Crystal  Symmetry  Theory  Result
AgBiP2Se6  R-3  r²SCAN+rVV10  rms displacement along one axis at 0 K (Ag) 0.066 Å; rms displacement along one axis at 0 K (Bi) 0.039 Å; rms displacement along one axis at 0 K (P) 0.049 Å; rms displacement along one axis at 0 K (Se) 0.049 Å
L12 HfAl3  -  r2SCAN  rms displacement along one axis at 0 K (Hf) 0.029 Å; rms displacement along one axis at 0 K (Al) 0.051 Å
orthorhombic perovskite SrNbO3  -  r2SCAN  rms displacement along one axis at 0 K (Sr) 0.044 Å; rms displacement along one axis at 0 K (Nb) 0.030 Å; rms displacement along one axis at 0 K (O) 0.058 Å
La4NiCo3O12  P-1, no. 2  r²SCAN+U  rms displacement along one axis at 0 K (La) 0.033 Å; rms displacement along one axis at 0 K (Ni) 0.036 Å; rms displacement along one axis at 0 K (Co) 0.034 Å; rms displacement along one axis at 0 K (O) 0.058 Å
NiAs-type ScTe  P63/mmc, no. 194  r²SCAN+rVV10  rms displacement along one axis at 0 K (Sc) 0.050 Å; rms displacement along one axis at 0 K (Te) 0.037 Å
TiP2O6F2  P-3  r²SCAN+rVV10  rms displacement along one axis at 0 K (Ti) 0.042 Å; rms displacement along one axis at 0 K (P) 0.042 Å; rms displacement along one axis at 0 K (O) 0.061 Å; rms displacement along one axis at 0 K (F) 0.066 Å
Cd4SeS3  R3m  r²SCAN+rVV10  rms displacement along one axis at 0 K (Cd) 0.048 Å; rms displacement along one axis at 0 K (Se) 0.046 Å; rms displacement along one axis at 0 K (S) 0.054 Å
Zn3MnFe8O16  P-4m2  r²SCAN+U  rms displacement along one axis at 0 K (Zn) 0.040 Å; rms displacement along one axis at 0 K (Mn) 0.041 Å; rms displacement along one axis at 0 K (Fe) 0.039 Å; rms displacement along one axis at 0 K (O) 0.052 Å